Simulation summary

Calculations on FeMn2O6Ta in R3 with r²SCAN+U and HSE06 (remark: signs depend on the cell's orientation) yield a piezoelectric tensor component e11 of -0.03 C/m2, a piezoelectric tensor component e14 of 0.20 C/m2, a piezoelectric tensor component e15 of 1.04 C/m2, a piezoelectric tensor component e22 of 0.61 C/m2, a piezoelectric tensor component e31 of 0.30 C/m2 and a piezoelectric tensor component e33 of 2.00 C/m2.
Calculations on delta-B3BiO6 with r2SCAN meta-GGA (remark: signs depend on the cell's orientation) yield a piezoelectric tensor component e15 of -0.41 C/m2, a piezoelectric tensor component e24 of -0.50 C/m2, a piezoelectric tensor component e31 of -1.53 C/m2, a piezoelectric tensor component e32 of -0.95 C/m2 and a piezoelectric tensor component e33 of -1.06 C/m2.